Formula, Space group, Method, Formation energy [eV atom⁻¹]
La₂Cr₂B₃, "P4̄2m, no. 111", r2SCAN, -0.2
NaBa₄YIr₂O₁₂, "R3̄m, no. 166", r2SCAN, -2.4